DFT results

| Compound | Case | Functional | Remark | Occupied Kohn-Sham level of H relative to the CBM, charge state -1 [eV] |
|---|---|---|---|---|
| H_i defect in amorphous In-Sn oxide, cation ratio In:Sn = 5:1 | mean value over the sites | r2SCAN | a learned potential made the glass; probably too shallow; leaves out levels buried in the valence band, so may be too shallow | -0.69 |
| interstitial H in amorphous In-Sn-Zn oxide (In:Sn:Zn = 4:1:1) | mean over sites | DD-PBE0 | a learned potential made the glass; leaves out levels buried in the valence band, so may be too shallow | -2.09 |